First-principles data

r²SCAN + harmonic transition-state theory gives a Si dangling bond (backed by two Si and one Ge, a centre of the Pb family) near the interface of SiO2 on Si0.75Ge0.25(001) strained to Si (0.9 Å into the Si0.75Ge0.25 from interface 1, total charge 0, reaction: Si-H + HCl → Si-Cl + H2) (remark: one path at one site in one model; only H's modes are counted; no tunnelling; not checked against measurements) a KIE (kH/kD) of the forward reaction at 125 °C of 2.1, a KIE (kH/kD) of the forward reaction at 400 °C of 1.7, a ratio of reverse rate constants for H and D, kr(H)/kr(D), at 125 °C of 2.0 and a ratio of reverse rate constants for H and D, kr(H)/kr(D), at 400 °C of 1.9.
PBEsol on r²SCAN geometries gives tin on a boron site at a coherent twin boundary (CTB) on (111) in BN [F-43m, #216] (a rotation twin, charge +1) (remark: not checked against measurements) a dopant segregation energy at the site closest to the fault plane, taken from the side of the polar fault with the lower dopant energy, negative values meaning segregation is favored of -0.186 eV and a minimum segregation energy over sites near the planar fault, for the side of the polar fault on which the defect has the lower energy, negative if bound to the fault of -0.263 eV.